Simulation summary

hcp Co [P63/mmc] / DFT (PBE) / G-modulus: 105 GPa / tensile modulus: 270 GPa [expt.: shear modulus = 76.3 GPa, Young's modulus = 206 GPa (hcp)]
monoclinic GaMoO7V [Pm] / DFT (PBE) / ΔE_f: -2.03 eV per atom